Calculated properties

transition-state theory on optB88-vdW//r2SCAN+rVV10 run on amorphous SiO2 with 4.1 OH per nm², (1,3-cyclohexadiene)(p-cymene)ruthenium adsorbed on a full inhibitor layer of (dimethylamino)trimethylsilane (bound by SiMe3(NMe2) + H* → SiC3H9* + C2H7N; 2.8 per nm²), less one molecule per cell,, 1.45 nm² cell, gas at 10 Pa (remark: not checked against measurements; one patch of a glass that a learned potential made; the slab has a lower form; with estimated vibrations) finished: log10 of the equilibrium fractional coverage by the intact molecule, ignoring reactions (250 °C) = -4.3
transition-state theory on optB88-vdW//r2SCAN+rVV10 run on amorphous Si₃N₄ with surface densities of 4.3 NH₂ and 4.3 NH per nm², Mo(CO)6 adsorbed on a full inhibitor layer of trichloro(propyl)silane (bound by Si(nPr)Cl3 + H* → SiC3H7Cl2* + HCl; 2.6 per nm²), at a gas pressure of 10 Pa, in a 1.16 nm² simulation cell (remark: not checked against measurements; one patch of a glass that a learned potential made; the slab has a lower form; with estimated vibrations) finished: log10 of the equilibrium fractional coverage by the intact molecule, ignoring reactions (250 °C) = -5.6